First-principles data

- amorphous InGaO_x (In/Ga = 3/1), O atom (bonded to 1 In and 2 Ga; 3.51 Å from the defect) at interstitial H (charge +1; as a hydroxyl; nearest metals Ga at 2.5 Å, In at 2.7 Å, Ga at 2.9 Å, Ga at 3.2 Å and In at 3.2 Å): DFT (r2SCAN) (remark: not checked against measurements; a learned potential made the glass; without the cell's charged background, about 0.2 eV higher per unit of positive charge; with the core hole its sign may differ) initial-state O 1s binding-energy shift (relative to its element's mean in the defect-free film) -0.07 eV, initial-state O 1s binding-energy shift (relative to the same atom without the defect) 0.14 eV
- underdense amorphous InGaZnO₄ of density 5.24 g/cm³, O atom (bonded to 1 In, 1 Ga and 1 Zn; 2.95 Å from the defect) at interstitial H (charge -1; as H on metal; nearest metals Ga at 1.5 Å, Zn at 2.7 Å, Ga at 2.8 Å, Ga at 3.0 Å and In at 3.0 Å): DFT (r2SCAN) (remark: not checked against measurements; a learned potential made the glass; usually not the lowest form at this charge; without the cell's charged background, about 0.2 eV higher per unit of positive charge; with the core hole its sign may differ) initial-state O 1s binding-energy shift (relative to its element's mean in the defect-free film) -0.26 eV, initial-state O 1s binding-energy shift (relative to the same atom without the defect) 0.55 eV
- a-InGaZnO (In:Ga:Zn = 1:3:6), O atom (neighbours Ga at 1.83 Å (which has 4 O), Zn at 1.89 Å (4 O), Zn at 1.95 Å (4 O)), non-defective cell, melt-quench realization 2: DFT (r2SCAN) (remark: not checked against measurements; a learned potential made the glass) initial-state O 1s binding-energy shift (relative to its element's mean in the defect-free film) -0.27 eV
- amorphous In-Ga-Zn oxide (In:Ga:Zn = 3:1:2), O atom (bonded to 1 In, 1 Ga and 1 Zn; 3.88 Å from the defect) at interstitial H (charge -1; as a hydroxyl; nearest metals In at 2.4 Å, In at 2.5 Å, Ga at 2.6 Å, Zn at 2.7 Å and Zn at 2.8 Å): DFT (r2SCAN) (remark: not checked against measurements; a learned potential made the glass; metals trap two of the electrons, and in HSE06 such forms are almost never as stable as charge +1; without the cell's charged background, about 0.2 eV higher per unit of positive charge; with the core hole its sign may differ) initial-state O 1s binding-energy shift (relative to its element's mean in the defect-free film) -0.23 eV, initial-state O 1s binding-energy shift (relative to the same atom without the defect) 0.11 eV
- amorphous GaZnO_x (Ga/Zn = 5/1), O atom (neighbours Ga at 1.81 Å (which has 4 O), Ga at 1.85 Å (4 O), Zn at 1.99 Å (4 O)), non-defective cell, melt-quench realization 2: DFT (r2SCAN) (remark: not checked against measurements; a learned potential made the glass) initial-state O 1s binding-energy shift (relative to its element's mean in the defect-free film) 0.17 eV
- amorphous In-Ga-Zn oxide (In:Ga:Zn = 1:3:2), O atom (of a hydroxyl; neighbours Zn at 2.03 Å (which has 5 O), In at 2.11 Å (6 O), Zn at 2.23 Å (6 O); H at 0.967 Å; 0.97 Å from the defect) at interstitial H (charge +1; as a hydroxyl; nearest metals Zn at 2.4 Å, In at 2.4 Å, Zn at 2.5 Å, Zn at 2.7 Å and Zn at 2.7 Å): DFT (r2SCAN) (remark: not checked against measurements; a learned potential made the glass; without the cell's charged background, about 0.2 eV higher per unit of positive charge; with the core hole its sign may differ) initial-state O 1s binding-energy shift (relative to its element's mean in the defect-free film) 0.78 eV, initial-state O 1s binding-energy shift (relative to the same atom without the defect) 1.49 eV
- a-InGaZnO (In:Ga:Zn = 2:1:3), O atom (bonded to 2 Ga and 1 Zn; 3.89 Å from the defect) at an O vacancy holding two H (charge +2; as one H on metal and a hydroxyl; the missing O was bonded to 1 In and 3 Zn; nearest metals Zn at 1.7 Å, Zn at 2.2 Å, Zn at 2.2 Å, In at 2.5 Å and Zn at 3.0 Å): DFT (r2SCAN) (remark: not checked against measurements; a learned potential made the glass; without the cell's charged background, about 0.2 eV higher per unit of positive charge; with the core hole its sign may differ) initial-state O 1s binding-energy shift (relative to its element's mean in the defect-free film) 0.21 eV, initial-state O 1s binding-energy shift (relative to the same atom without the defect) 0.15 eV
- amorphous InGaO_x (In/Ga = 1/2), O atom (bonded to 3 Ga; 3.30 Å from the defect) at interstitial H (charge -1; as H on metal; nearest metals Ga at 1.8 Å, In at 1.9 Å, In at 2.7 Å, Ga at 2.9 Å and Ga at 3.4 Å): DFT (r2SCAN) (remark: not checked against measurements; a learned potential made the glass; usually not the lowest form at this charge; without the cell's charged background, about 0.2 eV higher per unit of positive charge; with the core hole its sign may differ) initial-state O 1s binding-energy shift (relative to its element's mean in the defect-free film) -0.37 eV, initial-state O 1s binding-energy shift (relative to the same atom without the defect) 0.04 eV